Formula  Space group  Case  Theory  DOS near EF (about ±0.4 eV) [states/eV per atom]
Ca1 Pt3 Sc2  P4/mmm  Sr replacing Ca, substitution level 1/4  SCAN+rVV10  0.476
S2 Se5 Te1 Zr4  P3m1  Cl replacing Te, substitution level 1/4  HSE06+D3(BJ)  0.192
Ni3 Ru1 Si8  Fmmm  -  HSE06  0.172
AuCu3-type YPd3  -  neutral Pd monovacancy, cell size N_atoms = 32  MS1  0.596